Relaxed structures from a DFT study of Sc on Hf's site next to Si on Hf's site in HfO2 (Pca21)

They can include metastable forms, forms that only their symmetry keeps from distorting, and reference structures, such as a clean host or a free molecule. Many lattices were held, and may come from another functional. Learned potentials proposed many of the starting structures, and made any amorphous part.

A supercell with the defect (46 Hf, 96 O, 1 Sc and 1 Si atoms, charge -2, net moment 1 μB), relaxed in HSE06:
144
Lattice="-5.2461 -10.0602 5.0588 -5.2461 5.0301 -10.1176 5.2461 -5.0301 -10.1176" pbc="T T T"
Hf -0.165 -1.175 -17.695
O -1.39 -4.81 -16.432
O -1.414 0.169 -16.446
O -0.696 -2.162 -15.877
Hf -2.432 -6.149 -15.164
Hf 0.184 -3.849 -15.169
Hf -2.45 -1.172 -15.166
O -3.833 -5.204 -13.911
O -1.218 -4.835 -13.91
O -3.838 -0.211 -13.9
O -1.214 0.182 -13.913
O -4.509 -7.876 -13.415
O -1.925 -7.193 -13.371
O 0.698 -2.867 -13.36
O -1.92 -2.176 -13.36
O -4.55 -2.865 -13.348
Hf -2.794 -8.893 -12.638
Hf -5.43 -6.221 -12.646
Hf -0.174 -6.218 -12.641
Hf -2.803 -3.854 -12.631
Hf 2.453 -3.853 -12.649
Hf -0.173 -1.173 -12.646
Hf -2.81 1.172 -12.62
O -4.035 -10.236 -11.384
O -1.4 -9.886 -11.383
O -4.032 -5.237 -11.386
O 1.208 -5.227 -11.378
O 3.818 -4.858 -11.38
O -1.409 -4.846 -11.38
O -4.04 -0.207 -11.364
O -1.412 0.162 -11.384
O -5.964 -7.249 -10.897
O -3.322 -7.888 -10.834
O -0.704 -7.209 -10.832
O -3.317 -2.864 -10.837
O 1.913 -2.861 -10.838
O -5.962 -2.171 -10.794
O -0.698 -2.179 -10.832
O -3.327 2.159 -10.813
Hf -2.419 -11.243 -10.087
Hf -5.073 -8.88 -10.107
Hf 0.169 -8.909 -10.104
Hf -2.438 -6.206 -10.103
Hf 2.801 -6.224 -10.109
Hf -5.075 -3.887 -10.115
Hf 0.19 -3.86 -10.112
Hf -2.448 -1.179 -10.11
Hf -5.066 1.175 -10.103
O -6.31 -5.014 -8.977
O -3.85 -10.264 -8.855
O -1.256 -9.826 -8.868
O -3.761 -5.18 -8.857
O 4.048 -4.851 -8.853
O -1.203 0.186 -8.855
O 1.433 -5.21 -8.839
O -1.176 -4.845 -8.849
O -3.816 -0.189 -8.838
O -6.442 0.149 -8.848
O -1.924 -12.239 -8.317
O -4.525 -7.88 -8.325
O 0.711 -7.876 -8.307
O -7.178 -7.23 -8.293
O -1.909 -7.183 -8.286
O 3.334 -7.211 -8.295
O -4.569 -2.863 -8.293
O 0.709 -2.86 -8.298
O -1.916 -2.172 -8.314
O -4.546 2.156 -8.283
O -7.26 -2.108 -8.179
Hf -2.793 -8.892 -7.598
Hf 2.439 -8.903 -7.587
Hf -5.43 -6.176 -7.569
Hf -0.159 -6.198 -7.573
Hf -2.776 -3.858 -7.577
Hf 2.453 -3.84 -7.557
Hf -5.397 -1.18 -7.551
Hf -0.167 -1.17 -7.589
Hf -2.781 1.19 -7.584
Sc -0.222 -11.201 -7.545
Si -8.265 -3.272 -7.501
O -4.03 -10.248 -6.343
O 1.246 -10.226 -6.319
O -1.408 -9.848 -6.314
O -9.333 -5.266 -6.266
O -3.972 -5.238 -6.336
O 1.217 -5.209 -6.308
O -6.53 -4.867 -6.282
O -1.389 -4.832 -6.319
O -4.025 -0.183 -6.32
O -1.403 0.176 -6.323
O -8.568 -2.805 -5.899
O -3.32 -7.897 -5.77
O 1.917 -7.876 -5.775
O -5.973 -7.249 -5.79
O -0.696 -7.195 -5.766
O -3.34 -2.853 -5.786
O 1.916 -2.857 -5.754
O -0.712 -2.178 -5.787
O -3.327 2.17 -5.774
O -0.718 -12.255 -5.74
O -5.939 -2.131 -5.732
Hf 0.155 -13.954 -5.067
Hf -2.424 -11.241 -5.075
Hf -5.066 -8.889 -5.064
Hf 0.177 -8.899 -5.067
Hf -2.444 -6.204 -5.059
Hf -7.693 -6.139 -5.125
Hf -5.092 -3.887 -5.088
Hf 0.181 -3.845 -5.029
Hf -2.448 -1.175 -5.047
O -3.828 -10.26 -3.821
O -1.208 -9.88 -3.805
O -9.069 -5.213 -3.783
O -3.852 -5.221 -3.81
O -1.223 -4.857 -3.795
O -6.476 -4.828 -3.778
O -3.854 -0.197 -3.794
O -1.266 0.223 -3.784
O -1.921 -12.235 -3.255
O -4.541 -7.893 -3.257
O -7.169 -7.194 -3.257
O -1.918 -2.175 -3.263
O -1.921 -7.198 -3.234
O -4.548 -2.868 -3.234
O 0.666 -2.934 -3.178
Hf -2.798 -8.902 -2.539
Hf -5.44 -6.22 -2.529
Hf -0.183 -6.211 -2.51
Hf -2.809 -3.853 -2.537
Hf -0.143 -1.15 -2.533
O -4.03 -10.215 -1.326
O -1.413 -9.87 -1.299
O -4.03 -5.234 -1.279
O -1.422 -4.848 -1.267
O -3.324 -7.895 -0.703
O -5.945 -7.223 -0.717
O -3.336 -2.865 -0.729
O -0.727 -2.199 -0.689
Hf -5.04 -8.941 0.026
Hf -2.474 -6.189 -0.012
Hf -2.451 -11.196 0.067
O -4.036 -10.461 1.131
O -3.817 -5.174 1.226
O -4.474 -7.917 1.856
